Calculated properties

Compound & Space group & Theory & Atomic volume [Å3/atom] \\
\hline
Z-phase TaCrN & P4/nmm & SCAN+rVV10 & 10.9 \\